Simulation summary

Compound, Space group, Theory, Absorption cross section per unit volume of a small sphere in water from 400 to 700 nm [μm²/μm³], Absorption cross section per unit volume of a small sphere in water from 700 to 1350 nm [μm²/μm³]
YPtIn, P-62m, r²SCAN, 16, 7.3
Pt5GaSn, P4/mmm, r²SCAN, 11, 3.0
BaRhAuP, P4/nmm, r²SCAN, 22, 7.4
Y6AuZn2, Immm, r²SCAN, 26, 5.2
MgAg4Ga2, Fddd, r²SCAN, 11, 2.9
Sc2Hf3Zn2, R3m, r²SCAN, 13, 4.7
Sr5Mg4Al, P4/mmm, r²SCAN, 34, 9.1
Ta8Au, I4/mmm, r²SCAN, 15, 4.1
Sc3MgC, P63/mmc, r²SCAN, 22, 8.0
MgPd4Pt, Cmmm, r²SCAN, 16, 3.2
Ni3In4, C2/m, r²SCAN, 16, 5.7
Y2Zn3Al, Cm, r²SCAN, 19, 5.9
VNi12Sn3, P4/mmm, r²SCAN, 16, 2.7
SrRhPtGe2, I-4m2, r²SCAN, 19, 7.3
PdCuAu4, C2/m, r²SCAN, 25, 4.2
Ti5Ru4Au, P4/mmm, r²SCAN, 7.9, 4.1
Pd4AuSe8, F-43m, r²SCAN, 16, 4.6
SrIn5, P6/mmm, r²SCAN, 8.7, 2.1
Y6N3SeS2, C2/m, r²SCAN, 23, 13
Y6Si2AsS3, C2/m, r²SCAN, 16, 7.2
Mn4AuS8, F-43m, r²SCAN, 15, 6.3
Y3Au2In, P4/mmm, r²SCAN, 19, 7.3
NbWMo2, P4/mmm, r²SCAN, 11, 3.9
Sc5ZnIn3, P63/mcm, r²SCAN, 23, 5.8
Ni5SnP, P4/mmm, r²SCAN, 21, 4.5
NaSn5, P-421m, r²SCAN, 12, 5.3
Ca3Au7Si2, P2/m, r²SCAN, 23, 6.3
MgPtGa4, Cmcm, r²SCAN, 10, 3.3
ZrRhAuZn, I-4m2, r²SCAN, 11, 3.8
Y4N3S, P63/mmc, r²SCAN, 6.8, 24
SrPt2InSb, P21/m, r²SCAN, 28, 6.2
Ti3WIr2, Cmmm, r²SCAN, 10, 2.6